La₅SiTe₄ [I4/m, #87] was studied in HSE06, where its density of states within about 0.2 eV of the Fermi level equals 0.465 states/eV per atom. Within HISS, GeLaRu [P4/nmm, #129] is found to have a density of states within about 0.2 eV of the Fermi level of 0.646 states/eV per atom. A thin (112̄0)-oriented layer of AgAl₂Au₂Sr (t ≈ 9 Å, outermost Ag atoms replaced with Cd) was studied in mBEEF (remark: doubtful), where its density of states within about 0.2 eV of the Fermi level equals 0.430 states/eV per atom. The (11-20) surface of Hf4SnC2Se [P-6m2] (8.4 Å film) was studied in PBEsol, where its density of states within about 0.2 eV of the Fermi level equals 0.455 states/eV per atom. SrMg2Y [P4/mmm] was studied in HSE06, where its density of states within about 0.2 eV of the Fermi level equals 0.810 states/eV per atom and its mean Fermi velocity equals 3.766 10⁵ m/s. The (100) face of Rh₂YZn₄ [P4₂/mnm, #136] (3.7 Å thick film) was studied in r2SCAN+SOC, where its density of states within about 0.2 eV of the Fermi level equals 0.359 states/eV per atom. The (100) face of CrIr₂Rh [I4/mmm, #139] (7.5 Å thick film) was studied in LDA, where its density of states within about 0.2 eV of the Fermi level equals 1.199 states/eV per atom, its spin polarisation near the Fermi level equals 18.43 % and its largest spin moment on one atom equals 2.152 μB. Within MS-B86bl, the (010) surface of TaNb2Mo3 [Amm2] (8.0 Å film) is found to have a density of states within about 0.2 eV of the Fermi level of 0.987 states/eV per atom. A thin (001)-oriented layer of Pt₃V (thickness ≈ 9 Å, indexed as {0001} in the underlying hexagonal cell, Pd substituted for the outermost Pt) was studied in PBEsol, where its density of states within about 0.2 eV of the Fermi level equals 0.853 states/eV per atom, its spin polarisation near the Fermi level equals 34.89 % and its largest spin moment on one atom equals 1.006 μB. Within MS-PBEl, a thin (010)-oriented layer of IrTi (t_film ≈ 8 Å, surface ∥ parent {110}_tet) is found to have a density of states within about 0.2 eV of the Fermi level of 0.833 states/eV per atom. Within PBEsol, InSY₃ [Cmcm, #63] is found to have a density of states within about 0.2 eV of the Fermi level of 0.772 states/eV per atom, a shear modulus (Hill average) of 38.71 GPa, a Young's modulus (Hill average) of 98.30 GPa, a Poisson's ratio (Hill average) of 0.270, a longitudinal speed of sound in a polycrystal of 4.763 km/s and a transverse speed of sound in a polycrystal of 2.675 km/s. CGaV₃ [Cmcm, #63] was studied in r2SCAN, where its density of states within about 0.2 eV of the Fermi level equals 0.576 states/eV per atom. A thin (010)-oriented layer of SiY₃ (t ≈ 14 Å, outermost Y atoms replaced with La) was studied in BEEF-vdW, where its density of states within about 0.2 eV of the Fermi level equals 1.292 states/eV per atom. Within LDA, the (0001) face of Al₄CoPt₂ [R3̄m, #166] (6.8 Å thick film) (remark: doubtful: the average over energy may be far from the value at the Fermi level itself, and can even change the other way) is found to have a density of states within about 0.2 eV of the Fermi level of 0.204 states/eV per atom. Within HSE06, the (112̄0) face of MgNi₂Si₂Y [P3̄m1, #164] (4.0 Å thick film) is found to have a density of states within about 0.2 eV of the Fermi level of 0.500 states/eV per atom. The (100) face of Mo₄W₅ [I4/mmm, #139] (14.1 Å thick film) was studied in r2SCAN, where its density of states within about 0.2 eV of the Fermi level equals 0.784 states/eV per atom. The (110) surface of Ag2CuAl [P4mm] (8.5 Å film) was studied in PBEsol (remark: doubtful), where its density of states within about 0.2 eV of the Fermi level equals 0.354 states/eV per atom. Within r2SCAN, the (100) surface of Mg2PtPd3 [Cmmm] (8.0 Å film) is found to have a density of states within about 0.2 eV of the Fermi level of 0.543 states/eV per atom. The (112̄0) face of C₃NTi₃V [R3m, #160] (7.5 Å thick film) was studied in r2SCAN, where its density of states within about 0.2 eV of the Fermi level equals 0.344 states/eV per atom. The (112̄0) face of AgPd [P6̄m2, #187] (5.6 Å thick film) was studied in BLYP, where its density of states within about 0.2 eV of the Fermi level equals 0.712 states/eV per atom. Within HSE06, CdSnAsSb [R3m] is found to have a density of states within about 0.2 eV of the Fermi level of 0.015 states/eV per atom. Within PBEsol, the (110) face of AlRu₂W [Fm3̄m, #225] (10.7 Å thick film) is found to have a density of states within about 0.2 eV of the Fermi level of 0.583 states/eV per atom. Within LDA, RuSbZr [F4̄3m, #216] is found to have a density of states within about 0.2 eV of the Fermi level of 1.411 states/eV per atom and a mean Fermi velocity of 2.685 10⁵ m/s. Within HSE12, the (100) surface of Zr2PdAl2 [P4/mbm] (12.9 Å film) is found to have a density of states within about 0.2 eV of the Fermi level of 0.204 states/eV per atom. Within HSEsol, the (110) face of MoPdTa₂ [P4/mmm, #123] (4.6 Å thick film) is found to have a density of states within about 0.2 eV of the Fermi level of 0.780 states/eV per atom. Within MS1, the (100) face of CuInNi₂ [I4/mmm, #139] (3.8 Å thick film) is found to have a density of states within about 0.2 eV of the Fermi level of 0.840 states/eV per atom. The (001) surface of HfCrP [Pnma] (11.2 Å film) was studied in PBEsol+SOC, where its density of states within about 0.2 eV of the Fermi level equals 0.761 states/eV per atom, its largest spin moment on one atom equals 0.686 μB and its largest orbital moment on one atom, in size equals 0.002 μB. The (100) face of MnPt₂Zr [I4/mmm, #139] (10.0 Å thick film) was studied in mBEEF, where its density of states within about 0.2 eV of the Fermi level equals 0.651 states/eV per atom, its spin polarisation near the Fermi level equals -17.59 % and its largest spin moment on one atom equals 4.411 μB. Ag₂RuV [P4/nmm, #129] was studied in PBEsol, where its density of states within about 0.2 eV of the Fermi level equals 0.503 states/eV per atom, its shear modulus (Hill average) equals 65.10 GPa, its Young's modulus (Hill average) equals 171.6 GPa, its elastic constant C11 equals 273.6 GPa, its elastic constant C12 equals 95.36 GPa and its elastic constant C13 equals 128.4 GPa. Within SOGGA, the (100) face of In₅La₆Zn [Cmmm, #65] (8.2 Å thick film) is found to have a density of states within about 0.2 eV of the Fermi level of 1.270 states/eV per atom. The (110) face of Mg₂NiY [Cmcm, #63] (11.1 Å thick film) was studied in PBEsol, where its density of states within about 0.2 eV of the Fermi level equals 0.747 states/eV per atom. Within HSE06, the (0001) face of Mo₂Ti₂V [R3̄m, #166] (13.5 Å thick film) is found to have a density of states within about 0.2 eV of the Fermi level of 0.823 states/eV per atom.